DFT results

ruthenium (space group P6₃/mmc, hexagonal), solute element Al at the (0001)-oriented free surface, unreconstructed, with the A step (close-packed, with a square microfacet), on the vicinal (01-19) surface with terraces 10.5 Å wide on average, between A and B steps in turn, one Al per 8.1 Å of step, with Al as an adatom on the terrace, in an hcp hollow / PBEsol / Δz above the unrelaxed top layer of the terrace 1.83 Å / d_min(Al-Ru) 2.47 Å
copper (space group Fm3̄m, cubic), solute element Ag at the (111)-oriented free surface, unreconstructed, with the B step (close-packed, with a triangular microfacet), on the vicinal (332) surface with terraces 11.7 Å wide, one Ag per 7.6 Å of step, with Ag as an adatom on the terrace, in an hcp hollow / PBEsol / Δz above the unrelaxed top layer of the terrace 2.01 Å / d_min(Ag-Cu) 2.53 Å